Relaxed structures from a DFT study of an O vacancy holding one H in amorphous Sn-Zn oxide (Sn:Zn = 1:2)

They can include metastable forms and reference structures, such as a clean host or a free molecule. Learned potentials proposed many of the starting structures, and made any amorphous part.

A periodic cell (HO87Sn22Zn44, charge +1), relaxed in HSE06:
154
Lattice="12.4159 0 0 0 12.4159 0 0 0 12.4159" pbc="T T T"
O 7.024 11.871 0.007
O 6.598 5.66 0.06
O 1.951 6.251 0.172
Zn 8.863 8.649 0.235
Sn 4.874 8.935 0.2
Sn 2.321 4.274 0.347
O 2.857 9.24 0.588
O 0.728 10.786 0.554
O 9.145 4.069 0.695
Sn 5.058 12.102 0.656
O 2.789 2.362 0.787
O 10.412 11.639 0.815
O 3.014 11.943 0.782
O 0.213 8.014 1.231
Zn 8.504 11.92 1.242
O 8.97 1.414 1.307
Zn 11.484 10.128 1.408
Zn 11.07 0.943 1.522
Sn 11.188 4.196 1.538
Zn 7.478 4.827 1.496
O 4.337 7.372 1.497
O 0.778 3.969 1.723
O 3.968 4.606 1.706
Sn 2.201 7.598 1.678
O 5.313 10.338 1.685
Zn 4.703 2.799 1.786
O 9.898 8.872 1.86
Sn 1.956 10.807 2.115
O 5.074 0.994 2.203
Zn 1.555 2.167 2.308
O 10.373 5.758 2.43
Zn 11.213 7.46 2.439
O 0.263 0.81 2.521
O 6.823 3.342 2.683
Zn 5.153 6.134 2.652
O 10.711 2.749 2.84
Zn 8.682 2.49 2.961
O 8.209 11.259 3.018
O 2.381 9.099 3.077
O 0.046 10.587 3.122
O 7.023 6.019 3.2
O 1.917 6.352 3.259
Zn 6.329 10.535 3.346
Zn 2.893 4.688 3.458
Zn 8.993 9.439 3.453
Zn 3.933 0.664 3.738
O 2.354 11.943 3.695
O 2.823 2.771 3.787
O 4.759 4.975 4.294
O 7.248 9.051 4.264
Sn 0.415 12.298 4.31
Sn 6.747 4.386 4.434
Zn 10.042 5.633 4.383
O 11.624 7.632 4.385
Zn 9.322 11.996 4.371
Zn 11.692 2.972 4.495
Zn 0.293 9.244 4.496
O 5.474 11.891 4.505
O 8.789 4.061 4.602
O 8.532 1.327 4.713
O 11.882 4.868 4.68
Zn 3.265 8.637 4.689
Zn 7.167 7.234 4.775
Zn 6.655 0.938 5.012
Sn 0.748 6.348 5.027
O 10.986 0.056 5.157
O 0.716 1.761 5.156
O 4.738 7.555 5.329
O 9.611 10.091 5.361
O 1.572 8.121 5.54
O 9.059 6.831 5.642
O 3.636 1.001 5.711
O 2.292 5.098 5.658
Sn 2.558 2.71 5.817
O 6.738 2.87 5.752
O 0.457 10.846 5.79
O 6.535 5.637 6.133
Zn 7.881 9.621 6.129
Sn 8.809 2.754 6.2
Sn 4.318 5.63 6.199
O 3.636 9.936 6.198
O 10.83 2.882 6.376
Sn 4.625 11.757 6.398
Zn 10.587 7.869 6.59
Sn 10.934 11.068 6.722
O 4.104 3.676 6.755
O 6.181 10.419 6.844
O 6.14 0.648 6.936
O 12.041 6.295 6.907
Zn 12.297 1.695 7.003
Zn 1.706 9.676 6.962
Sn 5.135 8.627 7.074
O 7.082 8.093 7.178
Zn 5.541 2.482 7.33
Zn 10.979 4.636 7.264
O 8.935 4.491 7.491
Sn 8.065 6.37 7.493
O 1.646 2.289 7.568
O 11.439 9.36 7.592
O 9.188 11.591 7.636
O 4.292 6.831 7.822
Zn 7.312 11.846 7.892
O 11.621 0.225 8.028
O 8.579 2.034 8.098
O 1.615 8.078 8.223
H 1.455 10.842 8.224
O 3.892 11.996 8.224
O 9.642 7.302 8.268
Zn 2.822 1.068 8.573
Sn 0.475 6.475 8.691
Zn 9.776 0.622 8.833
O 4.524 9.169 8.876
O 6.061 3.28 8.965
O 12.031 4.621 8.981
Zn 0.578 11.923 9.227
Sn 7.967 3.673 9.252
O 7.479 5.69 9.371
Zn 0.232 9.28 9.365
O 2.203 5.939 9.527
Sn 3.249 7.753 9.527
Zn 4.801 10.98 9.564
Zn 2.679 4.11 9.736
O 6.701 11.586 9.696
O 3.401 2.376 9.78
Zn 9.889 8.184 9.93
O 11.939 7.482 10.151
O 9.743 3.788 10.429
O 12.093 10.764 10.424
O 2.014 9.102 10.462
O 2.042 12.389 10.492
Zn 5.092 2.979 10.618
O 9.681 0.704 10.745
Sn 11.788 3.864 10.805
Zn 6.768 0.722 10.854
O 7.5 2.539 10.99
Zn 7.085 6.85 11.03
O 9.299 9.782 11.018
Zn 7.444 10.385 11.034
O 1.263 3.603 11.121
O 4.501 7.5 11.114
Zn 10.514 11.355 11.279
O 3.899 4.378 11.411
O 9.03 7.165 11.414
Zn 2.915 1.414 11.504
O 4.449 10.652 11.468
Sn 2.185 10.698 11.594
O 4.993 1.183 11.684
Zn 9.456 5.439 11.779
Zn 0.183 7.034 11.948
Sn 9.236 2.282 11.952
O 6.814 8.735 12.01
O 11.473 5.328 12.15
Zn 4.717 5.884 12.247
O 11.255 2.596 12.365
